{"compound": "AgLiS", "space_group": "Cmcm", "system": "(100) surface, 4.5 Å film", "method": "PBE", "electron affinity χ [eV]": 3.44}
{"compound": "trigonal As1 Ca4 Sb1 Se1", "space_group": "#156", "method": "PBE", "remark": "doubtful: it includes the strain energy of another functional's geometry", "formation enthalpy [eV atom⁻¹]": -1.21}
{"compound": "orthorhombic Au1 Cu1 Sn8", "space_group": "#21", "method": "SevenNet-l3i5 (machine-learned potential)", "volume per atom [Å^3/atom]": 25.5}
{"compound": "AuSn2", "space_group": "Fm-3m", "method": "r2SCAN+SOC", "density of states within about 0.2 eV of the Fermi energy [states/eV per atom]": 0.476, "average band velocity magnitude at E_F [10⁵ m/s]": 9.758}
{"compound": "orthorhombic Ag3 Cu1 Sn2(010) surface", "space_group": "#71", "system": "6.3 Å film", "method": "PBE", "remark": "doubtful", "density of states within about 0.2 eV of the Fermi energy [states/eV per atom]": 0.384}
{"compound": "rhombohedral C2 Si1 W1", "space_group": "#160", "system": "neutral Si-on-C antisite (4-fold site), 28-atom cell", "method": "optB88-vdW", "density of states within about 0.4 eV of the Fermi energy [states/eV per atom]": 0.442}
{"compound": "monoclinic Cd2 O8 Sn3(100) surface", "space_group": "#12", "system": "10.6 Å film", "method": "PBE", "electron affinity χ [eV]": 4.83}
{"compound": "CaYAsS", "space_group": "P4/mmm", "system": "(110) surface, 11.4 Å film", "method": "PBE", "remark": "doubtful: it includes the strain energy of another functional's geometry", "surface energy σ [J/m2]": 0.54}